Compound & Symmetry & Functional & Atomic volume [Å³/atom] \\
\hline
monoclinic Sn$_5$S$_6$ & C2/m & r2SCAN+rVV10 & 24.3 \\